crystal; case; method; remark; min(apc, bpc, cpc) [angstrom]; length of the middle pseudocubic axis [angstrom]; longest cell edge in the pseudocubic setting [angstrom]
lanthanum and fluorine co-doped monoclinic Hf0.5Zr0.5O2 (P21/c) with cation-site and anion-site dopant fractions of 12.5% and 6.25% respectively; unstressed, disorder represented by a single Hf14Zr14La4O60F4 quasirandom cell; DFT-LDA; not checked against measurements; 5.178; 5.189; 5.324